DFT results

| Crystal | System | Method | Remark | Axial hyperfine parameter b for ¹⁸³W (with A∥ = a + 2b) [MHz] |
|---|---|---|---|---|
| monoclinic HfO2 | pair made of a W-for-Hf substitution and a Mg-for-Hf substitution, charge +1, spin 1/2, about C1 symmetry, nucleus: W with 7 O at 1.80 to 2.24 Å, part of the defect, 3.7 Å from the atom with the most spin | HSE | transition-metal guests' couplings missed their lab check; this charge is never the stable one; the isotropic part lacks core polarization; in a test radical the isotropic part was over 25% off the all-electron value | 0.03 |